Computed values

According to PBEsol, a Zn atom occupying an Al lattice site (site 4 of 5) in Ca2AgAl7 (C222) (1 out of 21) has an a-axis lattice constant of 5.934 angstrom, a b lattice parameter of 5.951 angstrom, a lattice parameter c of 11.43 angstrom, a mean dopant-site bond length (CN = 5) of 2.567 angstrom and a volumetric strain based on volume per atom of -0.957 %.